Calculated properties

At the PBEsol level, LaFe2Si [#166] (remark: without LO-TO splitting) shows an ω_max(Γ) of 419 1/cm.

According to PBEsol, CsCaAt3 [P63/mmc] (remark: without LO-TO splitting) has an ω_max(Γ) of 228 1/cm.

According to PET-OMat-S (machine-learned potential), TiNi2Si2 [P4/mbm] (remark: without LO-TO splitting) has an ω_max(Γ) of 379 1/cm.

According to Stillinger-Weber (force field), Zn3HgS3Te [#25] (remark: without LO-TO splitting) has an ω_max(Γ) of 448 1/cm.

According to PET-OMat-S (machine-learned potential), RhAsSe [#198] (P = 10 GPa) (remark: without LO-TO splitting) has an ω_max(Γ) of 297 1/cm.

At the SevenNet-0 (machine-learned potential) level, V3Cu2 [#139] (remark: without LO-TO splitting) shows an ω_max(Γ) of 260 1/cm.

According to rev-vdW-DF2, NbRuSi [#187] (using the NbRuGe cell parameters) (remark: without LO-TO splitting) has an ω_max(Γ) of 316 1/cm.

At the PET-MAD-S 1.6 (machine-learned potential) level, CsAgHfF6 [#149] (remark: without LO-TO splitting) shows an ω_max(Γ) of 573 1/cm.

At the MACE-MPA-0 (machine-learned potential) level, Li2CdSnBr6 [#146] ((10-10) plane strained biaxially by -0.75%) (remark: without LO-TO splitting) shows an ω_max(Γ) of 222 1/cm.

At the HSE06 level, L12 Ni3Sn [Pm-3m] (+1.6% uniaxial strain along [001]) (remark: without LO-TO splitting) shows an ω_max(Γ) of 256 1/cm.

At the PBEsol level, Mo3Ge2Si4 [C222] (remark: without LO-TO splitting) shows an ω_max(Γ) of 409 1/cm.

According to PBEsol, Ca3V2O8 [#12] (remark: without LO-TO splitting) has an ω_max(Γ) of 920 1/cm.